YZr5N6 (C2/m) by r2SCAN+rVV10 => atomic volume 12.3 Å³ per atom
FeCo4Ga5 (P4/mmm) by r2SCAN => atomic volume 11.9 Å³ per atom
As2TeSe6 (C2/m) by r2SCAN+rVV10 => atomic volume 24.3 Å³ per atom
Li2Mn4N3 (P21/c) by r2SCAN => atomic volume 10.8 Å³ per atom